Simulation summary

GaSiTe (P-3m1, no. 164) by r²SCAN → volume 30 Å³/atom
ZrIn8Si7O28 (Cm, no. 8) by B3LYP → net magnetic moment 0.0 μB/atom
LaTeS (P4/nmm, no. 129), non-spin-polarized by r2SCAN+rVV10 → density 6.12 g/cm³, cohesive energy 5.17 eV/atom, states at Fermi level 0.225 per eV per atom
Sn3Lu (Cmcm, no. 63) by r²SCAN → net magnetic moment 0.0 μB/atom
titanite-type AlCaSiO4F by DD-r2SCANH → computed band gap 9.5 eV
Mo6AgSe8 Chevrel phase(11-20) by r²SCAN → surface energy 0.4 J/m2
Zr6C2N (P42/mnm, no. 136) by r²SCAN → shear modulus 94 GPa, Young's modulus 238 GPa
ZnPd6Nb(112) (P4/mmm, no. 123) by r²SCAN → adsorption energy of whole H2S in r2SCAN -0.85 eV
LuGdO3 (Pnma, no. 62) by r²SCAN → net magnetic moment 0.0 μB/atom
Bi2SiTe4(0001) (R-3m, no. 166) by r2SCAN+rVV10 → surface energy 0.2 J/m2
HoCo2Si2 (I4/mmm), (001) surface, no spin by r²SCAN → work function 2.8 eV
ZnIr5Sc6 (Immm, no. 71) by r²SCAN → density 10.68 g/cm³, energy above competing phases 7 meV/atom, cohesive energy 6.12 eV/atom, states at Fermi level 0.37 per eV per atom
Zr2KTe4 (R-3m, no. 166) by r2SCAN+rVV10 → density 5.62 g/cm³, energy above competing phases 18 meV/atom, cohesive energy 4.40 eV/atom, states at Fermi level 0.44 per eV per atom
Mo2HfO8 (C2/m, no. 12) by optB86b-vdW → exfoliation energy 30.3 meV/Å²
SnBeAg2S4 (I-4, no. 82) by the study of doping limits (r2SCAN+rVV10, against HSE06's band edges) → p-type doping limit above the valence-band top 0.21 eV, n-type doping limit below the conduction-band bottom 0.44 eV
In5CoY(112) (P4/mmm, no. 123) by r²SCAN (remark: on (112), O next to Y, H to In and Y) → barrier to splitting adsorbed H2O in r2SCAN 0.82 eV, energy of H2O's fragments side by side in r2SCAN -1.04 eV, transition-state energy for splitting H2O in r2SCAN -0.064 eV
TaHoCa2O6 (P21/c, no. 14) by HSE06 → density 6.67 g/cm³, energy above competing phases 1 meV/atom
MgCd2S3 (Cmc21) by a search for surface states (r2SCAN+rVV10) (remark: may differ on a face or cut of like energy) → computed semilocal surface band gap 2.32 eV
stannite-type InZn2CuS4 by r2SCAN+rVV10 → volume 20 Å³/atom
Bi4Te3Se3 (Cm) by r2SCAN+rVV10 → volume 32 Å³/atom
AlGaHf4C2 (P-6m2, no. 187) by PBEsol → density 10.76 g/cm³, energy above competing phases 11 meV/atom, states at Fermi level 0.28 per eV per atom
ZrCuCsSe3 (Cmcm, no. 63), neutral point defect V_Cu by r²SCAN → change of the net moment by a vacancy 0.00 μB
Hf4PdAg (P4/mmm), (103) surface by r²SCAN → surface energy 1.8 J/m2
InLaSrO4 (Pmc21, no. 26) by r²SCAN → density 6.35 g/cm³, energy above competing phases 53 meV/atom, cohesive energy 5.59 eV/atom
La5Si3 (P63/mcm, no. 193) by r²SCAN → largest atomic moment 0.21 μB, magnetisation 0.12 T, size of the spin polarisation at Fermi level 34 %, lead of parallel spins over the best other order 14 meV per magnetic atom
Zn18Mg17CaSe18S18 (P3m1, no. 156) by r2SCANh → volume 23 Å³/atom
Sr12HgCo5Si12O42 (P1) by r2SCAN+U → bulk modulus 94 GPa
AlRh6Ti5(110) (Immm, no. 71) by r²SCAN → surface energy 2.3 J/m2
Hf3LiAs4 (Pm-3m, no. 221) by r²SCAN → mean surface energy of the equilibrium shape 0.73 J/m², share of the equilibrium shape on its main form of face 78.4 %, flatness of the equilibrium shape 1, elongation of the equilibrium shape 1, formation energy of a 5 nm particle -0.887 eV per atom
Ta2Ba2O7 (Cmcm, no. 63) by HSE06 → computed least direct gap 4.50 eV, computed band gap with spin-orbit coupling 4.44 eV, density 7.61 g/cm³, energy above competing phases 5 meV/atom
Ni15O16 (C2/m, no. 12) by r²SCAN → density 6.64 g/cm³, energy above competing phases 29 meV/atom, cohesive energy 4.85 eV/atom, states at Fermi level 0.09 per eV per atom
Pd3Rb2S4 (Fddd, no. 70) by HSE06 → computed band gap 2.3 eV